{"compound": "(Y, Cl) co-doped rutile TiO₂ with 1 Y replacing Ti and 1 Cl replacing O in 16 formula units", "system": "lowest arrangement found, stress-free, space group Cm", "method": "PBEsol", "remark": "not checked against measurements; the rutile cell can't hold a distortion that may lower it", "lowest Γ-point optical phonon frequency (48-atom cell, no LO-TO splitting) [cm^-1]": 25, "max. optical phonon freq. at Γ (48-atom cell, no NAC) [cm^-1]": 816}
{"compound": "a (111) superlattice of perovskite BaTiO3 and BaSnO3", "system": "2 and 2 cation planes in turn, stress-free, space group R-3m", "method": "PBEsol", "remark": "not checked against measurements", "lowest Γ-point optical phonon frequency (40-atom cell, no LO-TO splitting) [cm^-1]": 37, "max. optical phonon freq. at Γ (40-atom cell, no NAC) [cm^-1]": 756}
{"compound": "perovskite SrZrO₃ with 6 Zr replaced by Hf in a supercell of 8 formula units", "system": "one quasi-random cell, stress-free, space group P21/m", "method": "PBEsol", "remark": "not checked against measurements", "lowest Γ-point optical phonon frequency (40-atom cell, no LO-TO splitting) [cm^-1]": 67, "max. optical phonon freq. at Γ (40-atom cell, no NAC) [cm^-1]": 802}
{"compound": "perovskite CaTiO3 with 1 Cd for Ca in 8 formula units", "system": "stress-free, space group Pm", "method": "PBEsol", "remark": "not checked against measurements", "lowest Γ-point optical phonon frequency (40-atom cell, no LO-TO splitting) [cm^-1]": 71, "max. optical phonon freq. at Γ (40-atom cell, no NAC) [cm^-1]": 795}